Calculated properties

crystal & space group & case & functional & remark & result \\
\hline
Ni4SiGe3 & Pm & +1% biaxial strain in the (001) plane & PBE & - & lattice parameter along the a axis 5.412 Å; lattice parameter b 3.471 Å; unit-cell edge length c 5.749 Å; ρ_calc 7.392 g/cc; mean NN distance 2.346 Å; minimum distance from Ge to its nearest neighbors 2.354 Å \\
Lu2CuS4 & I4/mmm & on the lattice of Ce2CuS4 & PBEsol & doubtful & N(E) within ~0.2 eV of E_F 0.170 states/eV per atom \\
AuPSSe & R3m & at p = 3 GPa & SevenNet-0 (machine-learned potential) & - & atomic volume 21.9 Å³ per atom \\
Ti3CN2 & C2/m & C2/m order & PBE & - & theoretical electronic band gap 0.00 eV \\
Tl6SiGeF14 & Cmmm & -1.2% (100) biaxial strain & PET-OMat-S (machine-learned potential) & - & energy difference ΔE with respect to the unstrained lattice 0.828 meV per atom; direction-averaged in-plane stress σ_ip (positive for tension) -0.620 GPa \\
Cu3NbS2O2 & Cmm2 & - & PBEsol & - & theoretical direct band gap 1.571 eV \\
Cu2OF2 & C2/m & - & rev-vdW-DF2 & - & atomic volume 11.7 Å³ per atom \\
Ta2TiVC4 & C2/m & +2.4% strain along the [010] axis, no transverse cell relaxation & PBE & - & N(E) within ~0.2 eV of E_F 0.441 states/eV per atom; energy difference ΔE with respect to the unstrained lattice 10.33 meV per atom; uniaxial tensile stress (negative in compression) 12.77 GPa \\